formula; symmetry; system; method; remark; result
PdNiSi2; Pmn21; biaxial ε∥ = -3%, (100) plane; PET-MAD-S 1.6 (machine-learned potential); -; "energy relative to the unstrained cell 12.53 meV/atom; mean in-plane stress, positive in tension -4.817 GPa"
AlPS4 (aluminium thiophosphate); I222; (001) in-plane biaxial strain of +2.4%, no out-of-plane cell relaxation; MACE-MPA-0+D3(BJ) (machine-learned potential); doubtful: it relaxed to a cell whose proportions differ from the given one's by over 8%; "energy relative to the unstrained cell 6.347 meV/atom; mean in-plane stress, positive in tension 1.696 GPa"
CsRbSiBrI5; Imm2; biaxial ε∥ = +1.6%, (001) plane; SevenNet-0 (machine-learned potential); -; "energy relative to the unstrained cell 0.614 meV/atom; mean in-plane stress, positive in tension 0.137 GPa"
YSc2Al2N5; R3m; (10-10) in-plane biaxial strain of +1.5%, no out-of-plane cell relaxation; MACE-MPA-0+D3(BJ) (machine-learned potential); -; "energy relative to the unstrained cell 7.352 meV/atom; mean in-plane stress, positive in tension 7.110 GPa"
chalcopyrite ZnGeAs2; I-42d; +1% uniaxial strain along [001]; PBE+D3(BJ); -; "energy relative to the unstrained cell 0.458 meV/atom; uniaxial stress, positive in tension 0.704 GPa"
Ga6PAs2Sb3; Pm; -1.5% uniaxial strain along [001]; PET-MAD-S 1.6 (machine-learned potential); -; "energy relative to the unstrained cell 1.767 meV/atom; uniaxial stress, positive in tension -1.509 GPa"
Si8Ge7C; F-43m; biaxial ε∥ = -1%, (001) plane; PET-MAD-S 1.6 (machine-learned potential); -; "energy relative to the unstrained cell 1.791 meV/atom; mean in-plane stress, positive in tension -1.503 GPa"
BiSb3Se2Te3S; Cm; sheared by +3.6% between the [010] and [100] axes; revPBE+D3(BJ); -; "energy relative to the unstrained cell 4.087 meV/atom; shear stress 1.263 GPa"
rhombohedral BiAlO3; -; uniaxial [0001] strain of +2.4%; DFT-PBEsol; -; "energy relative to the unstrained cell 3.973 meV/atom; uniaxial stress, positive in tension 5.063 GPa"
ZnLa2O4; I4/mmm; sheared by +3.38% between the [110] and [001] axes; MACE-MPA-0+D3(BJ) (machine-learned potential); -; "energy relative to the unstrained cell 2.506 meV/atom; shear stress 1.804 GPa"
W3MoS7Se; P3m1; biaxial ε∥ = +2%, (0001) plane; PBE+D3(BJ); -; "energy relative to the unstrained cell 12.23 meV/atom; mean in-plane stress, positive in tension 5.361 GPa"
wurtzite magnesium telluride; -; (11-20) in-plane biaxial strain of +2.4%, no out-of-plane cell relaxation; DFT-PBE; -; "energy relative to the unstrained cell 9.038 meV/atom; mean in-plane stress, positive in tension 1.693 GPa"
CuAu-type GaInAs2; -; biaxial ε∥ = +0.5%, (001) plane; DFT (r2SCAN); -; "energy relative to the unstrained cell 0.347 meV/atom; mean in-plane stress, positive in tension 0.486 GPa"
K2HgO2; I4/mmm; uniaxial [110] strain of -0.5%; DFT-PBEsol; -; "energy relative to the unstrained cell 0.130 meV/atom; uniaxial stress, positive in tension -0.239 GPa"
WCl6 (tungsten(VI) chloride); Im-3m; biaxial ε∥ = +0.5%, (001) plane; r2SCAN+rVV10; -; "energy relative to the unstrained cell -0.104 meV/atom; mean in-plane stress, positive in tension 0.116 GPa"
InFeO3; P63/mmc; sheared by +3.6% between the [0001] and [11-20] axes; PET-OMat-S (machine-learned potential); -; "energy relative to the unstrained cell 3.937 meV/atom; shear stress 2.861 GPa"